At the DD-PBE0 on HSE06 geometries level, Sb on Si's site next to a vacancy of Si in diamond cubic Si (space group Fd-3m) (charge -2, spin 1/2, about D3d symmetry, nucleus: Si with 4 Si at 2.36 Å, 3.84 Å from the atom with the most spin, mean of 6 alike) (remark: probably depends on the cell's size; sensitive to the k-mesh) shows a site spin magnetisation (Voronoi-cell integration) of 0.002 electrons.